Calculated properties

Experimentally, SiC (4H, P63mc) has a defect level below the conduction band of 0.16 eV (for Ti, acceptor). When the point defect $\mathrm{Ti_{Si}}$ in 4H-SiC (lowest-energy configuration for each charge state) is calculated with DD-r2SCAN (remark: not checked against measurements), the transition level above valence band (0/-1) is 3.17 eV, the pressure coefficient of the transition level's height above the valence band (0/-1) is 15 meV/GPa and the pressure coefficient of the transition level's depth below the conduction band (0/-1) is -12 meV/GPa. When the point defect $\mathrm{B_{Si}}$ in alpha-quartz SiO$_2$ (P3$_2$21) (total magnetic moment 2 μB for q = +1 and 1 μB for q = 0, metastable configuration at q = +1) is calculated with r²SCAN (remark: the same atoms are lower as another defect; one charge would lose its carrier to a band; this method missed its lab check), the transition level above valence band (+1/0) is -0.03 eV and the transition level below conduction band (+1/0) is 6.63 eV. We ran DD-r2SCAN on the $\mathrm{N_{O}}$-$\mathrm{V_{O}}$ associate in monoclinic HfO$_2$ (P2$_1$/c) (lowest-energy configuration for each charge state) (remark: its two charges lie on unlike sites or axes; not checked against measurements) and found that its transition level above valence band (0/-1) is 4.99 eV, its pressure coefficient of the transition level's height above the valence band (0/-1) is 8 meV/GPa and its pressure coefficient of the transition level's depth below the conduction band (0/-1) is 0 meV/GPa. When substitutional N on the O site in amorphous In-Zn-O (In:Zn = 5:1) (where the host O had one 1.90 Å bond to Zn and two bonds to In of 2.09 and 2.22 Å) is calculated with HSE06 (remark: a learned potential made the glass; not checked against measurements, and a related check on crystals missed; one site in one model), the transition level above valence band (+1/-1) is 2.30 eV. We ran r²SCAN on the point defect $\mathrm{Co_{i}}$ in alpha-Al$_2$O$_3$ (R$\bar{3}$c) (net spin moment: 0 μB for charge -1, 1 μB for charge -2) (remark: one charge would lose its carrier to a band; this method missed its lab check) and found that its transition level above valence band (-1/-2) is 7.23 eV and its transition level below conduction band (-1/-2) is -0.08 eV. When a vacancy of Se in free-standing monolayer MoSSe (Janus 2H) is calculated with r2SCAN+rVV10 + spin-orbit coupling (remark: such values missed their lab check), the transition level above valence band (+1/0) is -0.48 eV, the transition level below conduction band (+1/0) is 2.08 eV, the transition level relative to the vacuum level (+1/0) is -6.30 eV, the transition level above valence band (0/-1) is 1.34 eV, the transition level below conduction band (0/-1) is 0.26 eV and the transition level relative to the vacuum level (0/-1) is -4.48 eV. When monolayer 1T-HfS$_2$ (free-standing) containing CH_S is calculated with dielectric-dependent range-separated hybrid r2SCAN (remark: such values missed their lab check), the transition level above valence band (+1/-1) is 1.21 eV, the transition level below conduction band (+1/-1) is 1.85 eV and the transition level relative to the vacuum level (+1/-1) is -6.29 eV. When one excess Al atom in amorphous carbon hydrogenated to 36 at.% H (ground-state site in each structural model, averaged over models) is calculated with DD-PBE0 on r2SCAN geometries (remark: not checked against measurements; the glass is a bond-switching model; an electronic state is unsure; charge or spin leaves the guest in some cells), the transition level above valence band (+1/0) is 1.33 eV.